First-principles data

wurtzite Al0.67Sc0.33N(0001) capacitor with short-circuited Mo(110) electrodes, 8 cation planes thick, ordered alloy with zigzag chains of the rarer cation, bcc Mo strained to fit the film, abrupt single-domain model, polarized from bottom to top, with one N vacancy in the layer of cation plane 4 from the bottom, one per 83 Å², neutral cell
functional: PBEsol with a finer k-mesh on r2SCAN+rVV10 geometries
remark: not checked against measurements
vacancy formation energy (relative to N2 at 0 K, uncorrected): 4.30 eV